{"formula": "TiVSn", "sg": "I4/mmm", "case": "(001) surface, 7.1 Å film", "xc": "r2SCAN meta-GGA", "mean distance to the nearest neighbour [Å]": 2.724, "distance between the film's outermost nuclei [Å]": 4.312, "shortest distance between two atoms [Å]": 2.720}
{"formula": "Fe2Si2U", "sg": "I4/mmm", "case": "(1 0 0) slab, 3.9 Å film", "xc": "DFT (PBEsol)", "mean distance to the nearest neighbour [Å]": 2.143, "distance between the film's outermost nuclei [Å]": 3.091, "shortest distance between two atoms [Å]": 2.064}
{"formula": "I3K2Na", "sg": "Immm", "case": "(1 0 0) slab, 9.5 Å film", "xc": "HSE06 hybrid DFT", "mean distance to the nearest neighbour [Å]": 3.260, "distance between the film's outermost nuclei [Å]": 7.558, "shortest distance between two atoms [Å]": 3.042}
{"formula": "CaGeSr", "sg": "F-43m", "case": "(1 1 0) slab, 13.0 Å film", "xc": "r2SCAN meta-GGA", "mean distance to the nearest neighbour [Å]": 3.130, "distance between the film's outermost nuclei [Å]": 10.75, "shortest distance between two atoms [Å]": 3.013}